Compound & Symmetry & Functional & Result \\
\hline
H$_{2}$SeO$_{3}$ & No. 19 & r2SCAN+rVV10 & slope of E$_{g}$ versus pressure -69.5 meV/GPa; theoretical V(dE_g/dV) 1.52 eV; theoretical rate of change of the minimum vertical gap with the natural logarithm of volume 1.29 eV; incompressibility K 21.9 GPa \\
VSr$_{2}$N$_{3}$ & No. 15 & r2SCAN meta-GGA & electric field gradient (EFG) V$_{zz}$ at vanadium nuclei 3.31 ×10²¹ V/m²; electric field gradient asymmetry η at the vanadium nucleus 0.49; magnitude of e²qQ/h at the V site 4.17 MHz; maximum vanadium nuclear quadrupole resonance (NQR) frequency 0.871 MHz \\
Sr2Cu6Sb5 & I4/mmm & r2SCAN meta-GGA & ⟨ε$_{2}$^inter⟩ (800–2500 nm) 15 \\
GaIr$_{2}$ & No. 10 & r2SCAN meta-GGA & theoretical electronic band gap E$_{g}$ with SOC included 0.00 eV \\
Pt$_{4}$Mg$_{8}$B & No. 227 & r2SCAN meta-GGA & free-carrier plasma energy without interband screening 3.12 eV; lowest bulk plasmon energy 8.37 eV; plasmonic FOM (−Re ε/Im ε) at 633 nm 0.41; solar energy absorption of an opaque layer 33 %; visible light transmittance of a 10 nm film 24 %; ⟨ε$_{2}$^inter⟩ (800–2500 nm) 60 \\
Pd$_{6}$FeW & No. 123 & r2SCAN meta-GGA & average QTAIM charge of W 1.15 e; average QTAIM charge of Fe 0.75 e; average QTAIM charge of Pd -0.32 e \\
MgV$_{2}$O$_{5}$B & No. 55 & r2SCAN+U & average QTAIM charge of Mg 1.76 e; average QTAIM charge of V 1.73 e; average QTAIM charge of B 2.41 e; average QTAIM charge of O -1.53 e \\
NpCs$_{2}$F$_{7}$ & No. 15 & r2SCAN+U & formation enthalpy -3.41 eV/atom \\
C9H15CoNO7P2 & Cc & r2SCAN+rVV10 shifted to the HSE06 gap & direct optical absorption onset E$_{onset}$ at 1 μm⁻¹ 5.77 eV; theoretical absorption edge offset above E$_{g}$ 0.74 eV; direct optical absorption onset E$_{onset}$ at 10 μm⁻¹ 7.90 eV; coefficient of direct absorption for 589 nm light 0.00 per μm; photovoltaic efficiency limit of a 0.5 μm film from direct optical transitions 0.0 % \\
ZnAu$_{9}$Mg$_{2}$ & No. 123 & r2SCAN meta-GGA & free-carrier plasma energy without interband screening 7.87 eV; minimum unscreened plasma energy over polarizations 7.72 eV; plasmonic FOM (−Re ε/Im ε) at 633 nm 1.6; solar energy absorption of an opaque layer 22 %; visible light transmittance of a 10 nm film 44 %; hyperbolic spectral bandwidth Δ(ħω) 0.00 eV \\
RbB3O5 & P212121 & r2SCAN shifted to the HSE06 gap & refractive index for 589 nm light polarised parallel to the a-axis 1.50; refractive index at 589 nm for light polarized along b 1.56; n (E ∥ c, λ = 589 nm) 1.56 \\
Cs2CuAs & Cmcm & r2SCAN+rVV10 & electron effective mass m* 0.42 m0 \\
AgBa$_{3}$ & No. 63 & r2SCAN meta-GGA & volume 50.3 Å^3/atom \\
Nb$_{2}$GaS$_{4}$ & No. 44 & r2SCAN meta-GGA & average Bader volume of Ga 21.6 Å^3; average Bader volume of Nb 13.0 Å^3; average Bader volume of S 23.8 Å^3 \\
PaBiS$_{4}$ & No. 10 & r2SCAN+rVV10 & effective mass of holes at 6° to the ab-plane normal 0.34 m0; hole mass along the b-axis 3.7 m0; m* of holes at 6° from the a-axis 4.3 m0 \\
Pt$_{2}$Ag$_{3}$LiO$_{6}$ & No. 12 & r2SCAN meta-GGA & electron effective mass m* 0.53 m0 \\